With HSE, we obtain for NaBeAs (space group P4/nmm, no. 129) a bulk modulus B of 49 GPa. Calculations on MoBr₆ (space group P-31m, no. 162) (under 1.5 GPa) with r²SCAN+D3(BJ) yield a lattice parameter along the a axis of 6.194 Å, a lattice parameter c of 5.674 Å, a D_calc of 5.067 g/cc, a mean NN distance of 2.455 Å, a shortest Br–neighbor distance in the first coordination shell of 2.455 Å and a longest center-to-vertex distance in the Br coordination polyhedron of 2.455 Å. With HISS, we obtain for ScSbCo₂O₆ (space group R3, no. 146) (remark: not the ground state) a net magnetization of 0.6 μB/atom. With HLE16, we obtain for Al2AsPSe6Te2 (space group P1) an average electron effective mass of 1.33 m₀. Calculations on RbCaH₂F (space group P4/mmm, no. 123) with LDA yield a mean atomic volume of 17 Å3/atom. With r²SCAN+rVV10, we obtain for CoNi₂Al (space group R-3m, no. 166) (lattice parameters set to CoNi₂Cu values) a N(E) within ~0.2 eV of E_F of 0.767 states/eV per atom, a Fermi velocity averaged over the Fermi surface of 3.603 10⁵ m/s, a spin polarization around the Fermi energy of -60.19 % and a maximum site-projected spin moment of 1.964 μ_B. Calculations on TiNbSi₃C₅ (space group P3m1, no. 156) with r²SCAN yield a theoretical bandgap of 0.0 eV. With r²SCAN, we obtain for MgAl₂SeS₂Te (space group P1, no. 1) a low-frequency dielectric constant of 8.